{"formula": "HfSSe", "case": "two-dimensional structure", "xc": "r²SCAN", "formation energy per atom [eV per atom]": -1.68}
{"formula": "GeSc3SbS7", "sg": "P3m1", "xc": "DFT-LDA", "formation energy per atom [eV per atom]": -1.42}
{"formula": "CuCr2S4", "sg": "Fd-3m", "case": "started as Fd-3m", "xc": "MS2", "remark": "doubtful: it includes the strain energy of another functional's geometry", "formation energy per atom [eV per atom]": -0.77}
{"formula": "TaCo2Al", "sg": "P4/mmm", "xc": "r²SCAN", "remark": "doubtful: it includes the strain energy of another functional's geometry", "formation energy per atom [eV per atom]": -0.31}